compound, system, method, remark, ¹¹⁵In NQCC (C_Q) [MHz], η (EFG)
a-InGaZnO4 (cooling rate 270 K/ps), "In atom (bonded to 5 O; 3.14 Å from the defect) at an O vacancy (charge +2; the missing O was bonded to 1 In, 1 Ga and 1 Zn; nearest metals In at 2.6 Å, Zn at 2.7 Å, Zn at 2.8 Å, Ga at 2.9 Å and In at 3.1 Å)", r2SCAN meta-GGA, "such values missed their lab check, which had only other elements; a learned potential made the glass; includes a lasting rearrangement of the glass", 205, 0.73